Simulation summary

[HISS] an O vacancy with added F near the interface of monoclinic HfO2(001) on amorphous SiO2, 0.5 Å into the monoclinic HfO2 from interface 2 (remark: one site in one model; shallow levels aren't counted; includes a wider rearrangement of the stack): stable charge state with the Fermi level at the VBM of monoclinic HfO2 = 1 e, most stable charge state with the Fermi level at the conduction-band minimum of monoclinic HfO2 = -2 e